Simulation summary

crystal  space group  functional  remark  result
orthorhombic Ca2CuNiN2  Pmmm  r2SCAN  -  shear modulus 56 GPa; Young's modulus 144 GPa
Zr3S  Cmcm  the RPA on formation and cohesion (on r2SCAN's orbitals)  -  cohesive energy by the RPA 6.03 eV per atom
tetragonal SmRhGe3  I4mm  r2SCAN  -  formation energy -0.71 eV per atom
monoclinic caesium trifluoromethoxide  P21/c  diffusion Monte Carlo on cohesion (with LDA's fixed nodes)  -  cohesive energy by diffusion Monte Carlo 4.38 eV per atom
rhombohedral cobalt metatitanate  R3c  r2SCAN+U  -  shear modulus 77 GPa; Young's modulus 204 GPa
LaScSi  I4/mmm  r2SCAN  -  bulk modulus 65 GPa
Al2S3  R-3c  r2SCAN  -  shear modulus 60 GPa; Young's modulus 151 GPa
L10-ordered MnGa  -  the RPA on formation and cohesion (on r2SCAN's orbitals)  from α-Mn  formation energy by the RPA -0.23 eV per atom